Calculated properties

MS0 run on intermetallic TaW₄Mo(112̄0) (space group P3̄m1), 11.2 Å thick film finished: N(E) within ~0.2 eV of EF = 0.586 states/eV per atom
r2SCAN run on δ-Pd₂Al₃(101̄0) (space group P3̄m1), 18.2 Å thick film finished: N(E) within ~0.2 eV of EF = 0.262 states/eV per atom
HSE06 run on Ti₂Rh₄Ni₂B (titanium rhodium nickel boride) (space group I4/mmm), (101) facet, 13.2 Å thick film finished: N(E) within ~0.2 eV of EF = 0.589 states/eV per atom
optB88-vdW run on intermetallic Sc₅Ru₄In (space group P4/mmm) finished: N(E) within ~0.2 eV of EF = 0.596 states/eV per atom
r2SCAN run on HfNbCSn, (10-10) film, ~8 Å thick, outermost Sn replaced by Pb finished: N(E) within ~0.2 eV of EF = 0.651 states/eV per atom
HSE06 run on La8PtAu2 (space group C2/m), (110) surface, 15.0 Å film finished: N(E) within ~0.2 eV of EF = 0.939 states/eV per atom
PBEsol run on intermetallic SrTaIr(100) (space group P4/nmm), 4.5 Å thick film (remark: doubtful) finished: N(E) within ~0.2 eV of EF = 1.270 states/eV per atom
HSE03 run on CoGa2Al6 (space group P-62m) finished: N(E) within ~0.2 eV of EF = 0.220 states/eV per atom
PBEsol+SOC run on intermetallic TiTa₂(110) (space group I4/mmm), 11.6 Å thick film finished: N(E) within ~0.2 eV of EF = 1.629 states/eV per atom
WC run on YPt4Ge, (001) film, about 14 Å thick (on the ordered crystal's own axes), with Sc for the outermost Y finished: N(E) within ~0.2 eV of EF = 0.442 states/eV per atom
PBEsol run on HfNb₂Ge (hafnium niobium germanide) (space group Cmcm), (001) facet, 4.1 Å thick film finished: N(E) within ~0.2 eV of EF = 1.183 states/eV per atom
HSE06 run on intermetallic Au₆Ag₅Cu(001) (space group Immm), 12.1 Å thick film (remark: doubtful) finished: N(E) within ~0.2 eV of EF = 0.263 states/eV per atom
HSE06 run on Zr₆CO₂, (10-10) film, approximately 15 Å thick, indexed in the ordered unit cell, with N on the outermost O sites finished: N(E) within ~0.2 eV of EF = 0.518 states/eV per atom
HISS run on intermetallic NbRh₂Zn(100) (space group I4/mmm), 8.1 Å thick film finished: N(E) within ~0.2 eV of EF = 0.470 states/eV per atom
r2SCAN+SOC run on Sc₄Ru₃Si (scandium ruthenium silicide) (space group P4/mmm) finished: N(E) within ~0.2 eV of EF = 0.487 states/eV per atom
HSE06 run on HfZr5In4 (space group P4/mmm) finished: N(E) within ~0.2 eV of EF = 0.571 states/eV per atom
PBEsol run on Mn2Fe3Al4, (10-10) film, about 14 Å thick (on the ordered crystal's own axes) finished: N(E) within ~0.2 eV of EF = 0.847 states/eV per atom, spin polarisation near the Fermi level = -19.26 %, maximum atom-resolved spin moment = 3.335 μ_B
LDA run on intermetallic In₆GaSn₂(100) (space group C2/m), 18.6 Å thick film (remark: doubtful) finished: N(E) within ~0.2 eV of EF = 0.470 states/eV per atom
HSE12 run on Ca2LaCu4Ga2 (space group C2/m), (110) surface, 7.8 Å film finished: N(E) within ~0.2 eV of EF = 0.410 states/eV per atom
MS-B86bl run on intermetallic MoIr₂ (space group Cmcm) finished: N(E) within ~0.2 eV of EF = 0.643 states/eV per atom
HSE06 run on intermetallic BaIn₃Bi₂(110) (space group C2/m), 15.9 Å thick film finished: N(E) within ~0.2 eV of EF = 0.285 states/eV per atom
r2SCAN+D3(BJ)-ATM run on intermetallic Nb₅Mo₃(110) (space group P4/mmm), 9.1 Å thick film finished: N(E) within ~0.2 eV of EF = 0.875 states/eV per atom
HSE06 run on CaAu2Al (space group Pnma), (100) surface, 7.5 Å film finished: N(E) within ~0.2 eV of EF = 0.410 states/eV per atom
r2SCAN run on intermetallic Ta₂Mo (space group C2/m) finished: N(E) within ~0.2 eV of EF = 0.806 states/eV per atom